| crystal | system | method | remark | computed band gap (counting any defect levels) [eV] |
|---|---|---|---|---|
| antipolar orthorhombic (Pbca) HfO2 doped with 6.25 cat.% Sc, charge-compensated by oxygen vacancies on 1.56% of the O sites | on a (111) polar-phase template at -2% epitaxial strain, in its own energetically favored orientation, one Hf30Sc2O63 quasirandom configuration | r2SCAN+rVV10 | not checked against measurements | 4.0 |
| polar Pca2₁ Hf0.5Zr0.5O2 containing Sr on 3.12% of cation sites together with compensating O-site vacancies on 1.56% of O sites | (001) film, 0% epitaxial strain, one Zr16Hf15SrO63 SQS supercell | HSE06 on r2SCAN+rVV10 geometries | not checked against measurements | 5.2 |
| t-HfO2:Sr (P42/nmc) with 6.25% Sr on the cation sublattice and 3.12% charge-compensating V_O on the O sublattice | on a (111) polar-phase template at +2% epitaxial strain, in its own energetically favored orientation, one Hf30Sr2O62 quasirandom configuration | GGA-PBEsol | not checked against measurements; the tetragonal cell is distorted, and is tetragonal only on average | 4.1 |